HZO (HfZrO4) (space group No. 7), La-vacancy pair (La_Zr–V_O), O site, CN = 1 Hf + 2 Zr, ⟨d⟩ = 2.11 Å, M = 0 μB (q = -1) and 1 μB (q = -2) by hybrid DFT (HSE06) (remark: one charge is never the lowest (negative U); such values missed their lab check) => relaxation energy (charge -1, from the geometry of charge -2) 0.86 eV, Huang Rhys factor (charge -1, from the geometry of charge -2) 22, effective phonon energy (charge -1, along the -1/-2 configuration coordinate) 30 meV, relaxation energy (charge -2, from the geometry of charge -1) 0.73 eV, Huang Rhys factor (charge -2, from the geometry of charge -1) 19, effective phonon energy (charge -2, along the -1/-2 configuration coordinate) 29 meV